Computed values

## Hf₂CrN₃ (I4/mmm, tetragonal)
r2SCAN+rVV10 results
density of states within about 0.2 eV of the Fermi level: 0.260 states/eV per atom
spin polarisation near the Fermi level: 10.16 %
largest spin moment on one atom: 3.116 μB

## Sc₄FeTe (C2/c, monoclinic), (001)-oriented surface, film 10.1 angstroms in thickness
r2SCAN+rVV10 results
density of states within about 0.2 eV of the Fermi level: 0.928 states/eV per atom

## Sc₂ZrN₃ (Immm, orthorhombic), (001)-oriented surface, film 14.3 angstroms in thickness
r2SCAN meta-GGA results
density of states within about 0.2 eV of the Fermi level: 0.281 states/eV per atom

## terbium dodecaboride (Fm3̄m, cubic), (001)-oriented surface, film 7.4 angstroms in thickness
GGA-PBEsol results
density of states within about 0.2 eV of the Fermi level: 0.615 states/eV per atom
largest spin moment on one atom: 5.867 μB

## IrSnS₄ (C2/m, monoclinic)
r2SCAN+D3(BJ) results
density of states within about 0.2 eV of the Fermi level: 0.729 states/eV per atom

## Ba₂Pt₆GaAs (R3̄m, rhombohedral), (112̄0)-oriented surface, film 6.7 angstroms in thickness
r2SCAN+SOC results
remark: doubtful: the average over energy may be far from the value at the Fermi level itself, and can even change the other way
density of states within about 0.2 eV of the Fermi level: 0.554 states/eV per atom

## ScFeC₂ (P4/nmm, tetragonal)
PBEsol+SOC results
density of states within about 0.2 eV of the Fermi level: 0.501 states/eV per atom
largest spin moment on one atom: 1.306 μB
largest orbital moment on one atom, in size: 0.024 μB

## Au₅Cu₄Ge (P4/mmm, tetragonal)
GGA-PBEsol results
density of states within about 0.2 eV of the Fermi level: 0.293 states/eV per atom

## Ca₂MgRh₃, (101̄0)-oriented film, thickness: approx. 10 Å, indexing: ordered cell, substitution: Sr for outermost Ca
GGA-PBEsol results
density of states within about 0.2 eV of the Fermi level: 0.898 states/eV per atom

## Zr₂CoNi (P2₁/m, monoclinic), (010)-oriented surface, film 8.0 angstroms in thickness
r2SCAN+rVV10 results
density of states within about 0.2 eV of the Fermi level: 0.810 states/eV per atom

## PdIn₂ (I4/mcm, tetragonal), (100)-oriented surface, film 9.8 angstroms in thickness
r2SCAN meta-GGA results
density of states within about 0.2 eV of the Fermi level: 0.367 states/eV per atom

## Mg₂Pt₃Pd₈ (P1̄, triclinic), (010)-oriented surface, film 5.9 angstroms in thickness
GGA-PBEsol results
density of states within about 0.2 eV of the Fermi level: 1.315 states/eV per atom

## Ca₂Pd₃Sb₂ (C2/m, monoclinic), (100)-oriented surface, film 9.9 angstroms in thickness
HSE06 hybrid DFT results
density of states within about 0.2 eV of the Fermi level: 0.405 states/eV per atom

## HfSi, (001) film, about 8 Å thick, with Zr for the outermost Hf
GGA-PBEsol results
density of states within about 0.2 eV of the Fermi level: 0.859 states/eV per atom

## SrAu₂P (I4̄m2, tetragonal), (100)-oriented surface, film 4.3 angstroms in thickness
GGA-PBEsol results
density of states within about 0.2 eV of the Fermi level: 0.507 states/eV per atom

## YbNi₂Ge₂ (I4/mmm, tetragonal), (100)-oriented surface, film 8.0 angstroms in thickness
r2SCAN meta-GGA results
remark: doubtful
density of states within about 0.2 eV of the Fermi level: 1.567 states/eV per atom

## YPdGe₂ (Cmcm, orthorhombic), (001)-oriented surface, film 6.4 angstroms in thickness
r2SCAN meta-GGA results
density of states within about 0.2 eV of the Fermi level: 0.654 states/eV per atom

## Sr2InSn (Fm-3m), (110) surface, 8.5 Å film
GGA-PBEsol results
density of states within about 0.2 eV of the Fermi level: 0.607 states/eV per atom

## Ba₂CuO₄ (I4/mmm, tetragonal)
HSE06 hybrid DFT results
density of states within about 0.2 eV of the Fermi level: 0.117 states/eV per atom

## TiNbAl (P6₃/mmc, hexagonal)
HSE06 hybrid DFT results
density of states within about 0.2 eV of the Fermi level: 0.253 states/eV per atom

## LuAu₄ (I4/m, tetragonal), (100)-oriented surface, film 9.9 angstroms in thickness
BLYP results
density of states within about 0.2 eV of the Fermi level: 0.370 states/eV per atom

## CaAuAgIn (F4̄3m, cubic), (110)-oriented surface, film 9.8 angstroms in thickness
GGA-PBEsol results
remark: doubtful
density of states within about 0.2 eV of the Fermi level: 0.508 states/eV per atom

## MoVSeTe₃ (C2/m, monoclinic), 2D sheet, 1 layer thick
rVV10 results
density of states within about 0.2 eV of the Fermi level: 0.570 states/eV per atom
spin polarisation near the Fermi level: -24.44 %
largest spin moment on one atom: 0.737 μB

## Zr3Fe (P4/mmm), (110) surface, 9.0 Å film
HSE06 hybrid DFT results
density of states within about 0.2 eV of the Fermi level: 0.729 states/eV per atom
spin polarisation near the Fermi level: -18.60 %

## La₅Se₄S (I4/mmm, tetragonal), (110)-oriented surface, film 9.0 angstroms in thickness
DFT-LDA results
remark: doubtful
density of states within about 0.2 eV of the Fermi level: 0.404 states/eV per atom

## samarium oxide bromide (P4/nmm, tetragonal), (100)-oriented surface, film 5.8 angstroms in thickness
GGA-PBEsol results
density of states within about 0.2 eV of the Fermi level: 2.449 states/eV per atom
spin polarisation near the Fermi level: 100 %
largest spin moment on one atom: 5.034 μB

## VMn₂As (Fm3̄m, cubic), (110)-oriented surface, film 16.0 angstroms in thickness
GGA-PBEsol results
remark: doubtful
density of states within about 0.2 eV of the Fermi level: 0.609 states/eV per atom
spin polarisation near the Fermi level: -29.76 %
largest spin moment on one atom: 1.445 μB

## FeCo₃Ge (Cmcm, orthorhombic), (110)-oriented surface, film 7.6 angstroms in thickness
HSE03 results
density of states within about 0.2 eV of the Fermi level: 0.224 states/eV per atom
spin polarisation near the Fermi level: 5.40 %
largest spin moment on one atom: 3.371 μB

## TaNiP (Pnma), (100) surface, 12.1 Å film
r2SCAN meta-GGA results
density of states within about 0.2 eV of the Fermi level: 0.543 states/eV per atom

## Ti₂Cr₂C₃ (C2/m, monoclinic), (001)-oriented surface, film 9.6 angstroms in thickness
r2SCAN meta-GGA results
remark: doubtful: the cells may be in different spin or electronic states, so their differences needn't come from the stated change
density of states within about 0.2 eV of the Fermi level: 0.435 states/eV per atom

## Ti₂ZnAl (P4/mmm, tetragonal)
MS1 results
density of states within about 0.2 eV of the Fermi level: 0.878 states/eV per atom
mean Fermi velocity: 2.951 10⁵ m/s

## Y₂AsSb (P6₃/mmc, hexagonal)
GGA-PBEsol results
density of states within about 0.2 eV of the Fermi level: 0.203 states/eV per atom
shear modulus (Hill average): 43.42 GPa
Young's modulus (Hill average): 108.8 GPa
elastic constant C11: 112.2 GPa
elastic constant C12: 45.11 GPa
elastic constant C13: 54.32 GPa